Calculated properties

Y5HfP6 (space group C2/m)
functional: DFT-r2SCAN
bulk elastic modulus: 99 GPa

MgPt9Al2 (space group P4/mmm)
functional: DFT-r2SCAN
bulk elastic modulus: 232 GPa